DFT results

crystal, space group, case, theory, remark, result
KBiCdBr6, P-31c, -, r2SCAN+rVV10, -, E_f -1.15 eV atom⁻¹
Cs3MnBr5, I4/mcm, -, r2SCAN+U+rVV10, -, EFG Vzz (Mn) -0.68 ×10²¹ V/m²; EFG asymmetry (Mn) 0.00; magnitude of CQ(Mn) 5.41 MHz; maximum manganese nuclear quadrupole resonance (NQR) frequency 1.62 MHz
Y4C2SeS, P-6m2, -, DFT (r2SCAN), -, electron eff. mass (ab plane) 0.22 m0; me*[001] 0.70 m0
Rb5H4Cl, Immm, -, r2SCAN+rVV10 shifted to the HSE06 gap, -, "direct optical absorption onset E_onset at 1 μm⁻¹ 4.24 eV; computed absorption threshold measured from the band-gap energy 0.05 eV; direct optical absorption onset E_onset at 10 μm⁻¹ 4.47 eV; linear absorption coefficient (direct transitions, 589 nm) 0.00 per μm; ideal solar cell efficiency η (thickness L = 0.5 μm, direct absorption) 0.0 %"
VMo4Rh5, Pmmm, -, DFT (r2SCAN), "metallic, and in good metals electrons carry most of the heat", B/G 2.01; longitudinal speed of sound 6.52 km s⁻¹; transverse sound velocity 3.57 km s⁻¹; mean sound velocity vm 3.98 km s⁻¹; Debye temperature θD 488 K; lower limit of lattice thermal conductivity 1.3 W/mK
Sc4Ru2Cu, R-3m, 99Ru Mössbauer spectrum, DFT (r2SCAN), -, Ru Mössbauer shift δ (w.r.t. Ru metal) 0.29 mm/s; quadrupolar coupling constant at the Ru nucleus 0.10 mm/s; EFG Vzz (Ru) 1.28 ×10²¹ V/m²; EFG asymmetry (Ru) 0.00
KCdAuS2, P2/c, -, r2SCAN+rVV10, -, number of 3p electrons per sulfur atom in filled states 5.1; VBM-referenced center of mass of the occupied S 3p partial DOS -2.36 eV
YbAuBi, P63mc, -, r2SCAN+rVV10, -, Yb 5d PDOS at EF (states/eV/Yb atom) 0.20; Yb 4f PDOS at EF (states/eV/Yb atom) 0.17; Au 5d PDOS at EF (states/eV/Au atom) 0.039; Bi 6s PDOS at EF (states/eV/Bi atom) 0.036; Bi 6p PDOS at EF (states/eV/Bi atom) 0.12